Computed values

Task: estimate the MVS result for hexagonal CaCuSb (P6$_3$/mmc, hexagonal) (remark: doubtful: the average over energy may be far from the value at the Fermi level itself, and can even change the other way).
Answer: average DOS within approximately ±0.4 eV of the Fermi level 0.139 states/eV per atom